Compound & Symmetry & System & Method & Remark & Result \\
\hline
monoclinic HfO$_{2}$ & No. 14 & Ag$_{Hf}$, total spin moment of 1 μB in the 0 charge state and 0 μB in the -1 charge state & HISS & one charge is never the lowest (negative U); such barriers missed their lab check, and real ones can be far lower & Marcus-theory energy barrier to electron capture, initial charge 0 1.96 eV \\
c-Si & - & Ge$_{i}$, M$_{tot}$ = 1 μ_B at q = +1, M$_{tot}$ = 0 μ_B at q = 0, metastable state at q = +1 & HISS & one charge is never the lowest (negative U); such barriers missed their lab check, and real ones can be far lower & Marcus-theory energy barrier to electron capture, initial charge +1 0.30 eV; Marcus barrier for valence-band hole capture by the 0 charge state 0.04 eV \\